Computed values

DD-PBE0 on HSE06 geometries gives a defect pair of Si replacing Ga and Ti replacing Ga in β-gallium sesquioxide in C2/m, monoclinic (charge +1, spin 1/2, on the Ga site with 4 O at a mean 1.84 Å and the Ga site with 6 O at a mean 2.00 Å, about Cs symmetry, nucleus: Ga with 4 O at 1.82 to 1.86 Å, 3.3 Å from the atom with the most spin, mean of 2 alike) (remark: rough, as it's sensitive to the k-mesh; the isotropic part lacks core polarization) an isotropic ⁶⁹Ga hyperfine coupling a of 43.8 MHz and an axial ⁶⁹Ga hyperfine coupling b (A∥ = a + 2b) of 1.42 MHz.

PBEsol on HSE06 geometries predicts that Pt replacing Ga in gallium monoarsenide (GaAs) (charge 0, spin 3/2, about Td symmetry, nucleus: Ga with 4 As at 2.45 to 2.46 Å, 3.99 Å from the atom with the most spin, mean of 12 alike) (remark: the ground state is unsure; the isotropic part lacks core polarization) has an isotropic ⁶⁹Ga hyperfine coupling a of 22.8 MHz and an axial ⁶⁹Ga hyperfine coupling b (A∥ = a + 2b) of 2.04 MHz.

DD-PBE0 on HSE06 geometries predicts that Be on Ga's site next to a vacancy of Ga in wurtzite GaN in P63mc (charge -1, spin 3/2, about C1 symmetry, nucleus: Ga with 4 N at 1.93 to 1.96 Å, 1.93 Å from the atom with the most spin) (remark: the isotropic part lacks core polarization) has an isotropic ⁶⁹Ga hyperfine coupling a of -38.2 MHz and an axial ⁶⁹Ga hyperfine coupling b (A∥ = a + 2b) of 0.59 MHz.

r2SCAN on HSE06 geometries predicts that a defect pair of Ga replacing Mg and Li replacing Mg in magnesium monoxide (MgO) (charge +1, spin 1/2, about Cs symmetry, nucleus: Ga with 6 O at 1.99 to 2.06 Å, part of the defect, 3.61 Å from the atom with the most spin) (remark: HSE06, which gave the structure, may spread the hole too far; the isotropic part lacks core polarization; in a test radical the isotropic part was over 25% off the all-electron value) has an isotropic ⁶⁹Ga hyperfine coupling a of -6.54 MHz and an axial ⁶⁹Ga hyperfine coupling b (A∥ = a + 2b) of 0.24 MHz.

DD-PBE0 on HSE06 geometries gives a defect pair of Li replacing Zn and Sn replacing Ga in monoclinic indium gallium zinc oxide (InGaZnO4) in P2/m, monoclinic (Ga and Zn ordered in rows, charge +1, spin 1/2, about C1 symmetry, nucleus: Ga with 5 O at 1.85 to 2.12 Å, 1.97 Å from the atom with the most spin) (remark: the isotropic part lacks core polarization) an isotropic ⁶⁹Ga hyperfine coupling a of -64.8 MHz and an axial ⁶⁹Ga hyperfine coupling b (A∥ = a + 2b) of -1.05 MHz.

r2SCAN on HSE06 geometries predicts that Hf on Ga's site in zinc-blende GaP in F-43m (charge 0, spin 1/2, about D2 symmetry, nucleus: Ga with 4 P at 2.35 to 2.36 Å, 3.9 Å from the atom with the most spin, mean of 4 alike, the higher in isotropic coupling's size of 2 such) (remark: the isotropic part lacks core polarization; in a test radical the isotropic part was over 25% off the all-electron value) has an isotropic ⁶⁹Ga hyperfine coupling a of 72.3 MHz and an axial ⁶⁹Ga hyperfine coupling b (A∥ = a + 2b) of 1.29 MHz.

PBEsol on HSE06 geometries gives a defect pair of Ga on a lattice site and an interstitial Mn atom in elemental silicon (Si) (charge +1, spin 5/2, about C3v symmetry, nucleus: Ga with 4 Si at 2.33 to 2.49 Å and 1 Mn at 2.47 Å, part of the defect, 2.47 Å from the atom with the most spin) (remark: the isotropic part lacks core polarization) an isotropic ⁶⁹Ga hyperfine coupling a of -9.80 MHz and an axial ⁶⁹Ga hyperfine coupling b (A∥ = a + 2b) of -3.44 MHz.